[r2SCAN with HSE06 band edges] Ta3N5 [Cmcm], Sn on Ta's site, on the 8f site with 6 N neighbours at a mean 2.09 Å, with the pure elements as reservoirs (remark: not checked against measurements): formation energy with Fermi level in mid gap = 5.25 eV, most stable charge with Fermi level in mid gap = -1 e
[HSE] anatase (TiO2), lithium at an interstitial site, using elemental reference phases for the atomic chemical potentials (remark: a lower state may be missing; not checked against measurements): formation energy with Fermi level in mid gap = -3.51 eV, most stable charge with Fermi level in mid gap = 1 e, formation energy with Fermi level at valence band top (charge +1) = -5.35 eV
[r2SCAN+rVV10 with HSE06 band edges] 2H-MoSe2 [P6_3/mmc, #194], selenium-site fluorine, using elemental reference phases for the atomic chemical potentials (remark: not checked against measurements): formation energy with Fermi level in mid gap = -0.84 eV, most stable charge with Fermi level in mid gap = 1 e
[HSE] beta-Si3N4 [P63/m], interstitial Mg, with the pure elements as reservoirs (remark: a lower state may be missing; not checked against measurements): formation energy with Fermi level in mid gap = 2.33 eV, most stable charge with Fermi level in mid gap = 2 e, formation energy with Fermi level at valence band top (charge +2) = -3.44 eV, formation energy with Fermi level at valence band top (charge +1) = 0.73 eV, formation energy with Fermi level at valence band top (charge 0) = 5.32 eV
[r2SCAN with HSE06 band edges] tetragonal HfO2, oxygen-site nitrogen, under the most favourable growth conditions for the dopant, Δμ_N = -1.03 eV and Δμ_O = -3.99 eV relative to the elemental phases (remark: not checked against measurements): formation energy with Fermi level in mid gap = 1.23 eV
[HSE] tetragonal GeSi3 [P-4m2, #115], silicon-site gold, ordered alloy, 2g site coordinated by 2 Si and 2 Ge (mean distance 2.38 Å), elemental reservoirs (remark: not checked against measurements): formation energy with Fermi level in mid gap = 1.97 eV, most stable charge with Fermi level in mid gap = 0.00 e, formation energy with Fermi level at valence band top (charge +1) = 1.77 eV, formation energy with Fermi level at valence band top (charge 0) = 1.97 eV, formation energy with Fermi level at valence band top (charge -1) = 2.55 eV
[rev-vdW-DF2 with HSE06 band edges] monoclinic ZrO2, nitrogen at an interstitial site, using elemental reference phases for the atomic chemical potentials (remark: a lower state may be missing; not checked against measurements): formation energy with Fermi level in mid gap = 3.99 eV, most stable charge with Fermi level in mid gap = -1 e
[rev-vdW-DF2 with HSE06 band edges] ZnInGaO4 [R3m], interstitial Na, with the pure elements as reservoirs (remark: a lower state may be missing; not checked against measurements): formation energy with Fermi level in mid gap = -0.68 eV, most stable charge with Fermi level in mid gap = 1 e
[rev-vdW-DF2 with HSE06 band edges] zinc-blende GeSi [F-43m], Be on Ge's site, with the pure elements as reservoirs (remark: not checked against measurements): formation energy with Fermi level in mid gap = 0.95 eV, most stable charge with Fermi level in mid gap = -2 e
[HSE] monoclinic YAl3N4 [Cm, #8], yttrium-site arsenic, ordered alloy, elemental reference states for all atomic chemical potentials (remark: a hybrid suits this metal reservoir poorly; not checked against measurements): formation energy with Fermi level in mid gap = 2.48 eV, most stable charge with Fermi level in mid gap = 2 e, formation energy with Fermi level at valence band top (charge +2) = -1.26 eV, formation energy with Fermi level at valence band top (charge 0) = 4.29 eV
[rev-vdW-DF2 with HSE06 band edges] alpha-SnO, tin-site phosphorus, using elemental reference phases for the atomic chemical potentials (remark: an unsure finite-size correction; not checked against measurements): formation energy with Fermi level in mid gap = 0.92 eV, most stable charge with Fermi level in mid gap = 1 e
[HSE] wurtzite AlN, nitrogen-site sulfur, using elemental reference phases for the atomic chemical potentials (remark: not checked against measurements): formation energy with Fermi level in mid gap = 2.15 eV, most stable charge with Fermi level in mid gap = 1 e, formation energy with Fermi level at valence band top (charge +1) = -0.65 eV, formation energy with Fermi level at valence band top (charge 0) = 4.66 eV
[HSE] B4 ZnO, zinc-site gallium, using elemental reference phases for the atomic chemical potentials (remark: not checked against measurements): formation energy with Fermi level in mid gap = -1.84 eV, most stable charge with Fermi level in mid gap = 1 e, formation energy with Fermi level at valence band top (charge +1) = -3.11 eV
[rev-vdW-DF2 with HSE06 band edges] 1T-HfS2, arsenic at an interstitial site, using elemental reference phases for the atomic chemical potentials (remark: a lower state may be missing; the guest may have taken a host atom's site; not converged with the cell's size; not checked against measurements): formation energy with Fermi level in mid gap = 1.07 eV, most stable charge with Fermi level in mid gap = 3 e
[rev-vdW-DF2 with HSE06 band edges] bixbyite In2O3, argon at an interstitial site, using elemental reference phases for the atomic chemical potentials (remark: a lower state may be missing; not checked against measurements): formation energy with Fermi level in mid gap = 5.07 eV, most stable charge with Fermi level in mid gap = 0.00 e
[HSE] cubic BAs, arsenic-site selenium, using elemental reference phases for the atomic chemical potentials (remark: not checked against measurements): formation energy with Fermi level in mid gap = 1.38 eV, most stable charge with Fermi level in mid gap = 1 e, formation energy with Fermi level at valence band top (charge +1) = 0.46 eV, formation energy with Fermi level at valence band top (charge 0) = 2.27 eV
[HSE] cubic Dy2O3, copper at an interstitial site, using elemental reference phases for the atomic chemical potentials (remark: a lower state may be missing; the guest's 4f shell is frozen; not checked against measurements): formation energy with Fermi level in mid gap = 2.11 eV, most stable charge with Fermi level in mid gap = 1 e, formation energy with Fermi level at valence band top (charge +3) = -2.09 eV, formation energy with Fermi level at valence band top (charge +2) = -1.89 eV, formation energy with Fermi level at valence band top (charge +1) = -0.63 eV, formation energy with Fermi level at valence band top (charge -1) = 8.92 eV
[rev-vdW-DF2 with HSE06 band edges] α-GaN, gallium-site zinc, using elemental reference phases for the atomic chemical potentials (remark: not checked against measurements): formation energy with Fermi level in mid gap = 1.72 eV, most stable charge with Fermi level in mid gap = -1 e
[HSE] diamond-cubic Ge, substitutional boron, using elemental reference phases for the atomic chemical potentials (remark: an unsure finite-size correction; not checked against measurements): formation energy with Fermi level in mid gap = 0.75 eV, most stable charge with Fermi level in mid gap = -1 e, formation energy with Fermi level at valence band top (charge -1) = 1.13 eV
[r2SCAN with HSE06 band edges] cubic CeO2, cerium-site titanium, using elemental reference phases for the atomic chemical potentials (remark: not checked against measurements): formation energy with Fermi level in mid gap = 2.87 eV, most stable charge with Fermi level in mid gap = 0.00 e
[r2SCAN+rVV10 with HSE06 band edges] α-GeSe, selenium-site nitrogen, using elemental reference phases for the atomic chemical potentials (remark: not checked against measurements): formation energy with Fermi level in mid gap = 1.34 eV, most stable charge with Fermi level in mid gap = -1 e
[HSE] MgZn7Se8 [F-43m], La on Mg's site, an ordered alloy, with the pure elements as reservoirs (remark: a hybrid suits this metal reservoir poorly; not checked against measurements): formation energy with Fermi level in mid gap = -0.41 eV, most stable charge with Fermi level in mid gap = 1 e, formation energy with Fermi level at valence band top (charge +1) = -1.66 eV
[r2SCAN with HSE06 band edges] β-Ga2O3, molybdenum at an interstitial site, using elemental reference phases for the atomic chemical potentials (remark: a lower state may be missing; an unsure finite-size correction; not checked against measurements): formation energy with Fermi level in mid gap = 1.33 eV, most stable charge with Fermi level in mid gap = 4 e
[rev-vdW-DF2 with HSE06 band edges] ferroelectric LiTaO3 [R3c, #161], lithium-site boron, using elemental reference phases for the atomic chemical potentials (remark: not checked against measurements): formation energy with Fermi level in mid gap = 0.19 eV, most stable charge with Fermi level in mid gap = 2 e